Calculated properties

The recoil ejection of Cu from the surface of initially bare Cu(111), then modified (added H: 4.6 per nm²) (kick along the outward normal to the Cu atom, which has 9 Cu-Cu and 2 Cu-H bonds to the surface and lies 0.91 Å below the highest atom, 0.66 nm² cell at 0 K, one trajectory after a recoil of 5.359 eV) was studied in r2SCAN molecular dynamics, where its peak retarding force on the recoiling copper atom equals 2.28 eV/Å, its Cu height change z − z0 at the peak restoring force equals 2.63 angstrom, its polar emission angle as the Cu comes clear of the surface equals 9 °, its parallel kinetic energy E∥ of Cu on clearing the surface equals 0.01 eV, its substrate kinetic energy as the copper atom escapes from the surface equals 0.29 eV and its max. displacement in the slab as the Cu gets clear equals 0.89 angstrom.